First-principles data

[rev-vdW-DF2] CdPTe₃ (space group R3̄): calculated direct band gap = 0.501 eV
[PBEsol] MgZn2O3 (space group Cmc21), -3% uniaxial strain along [010]: m_e* = 0.23 m_0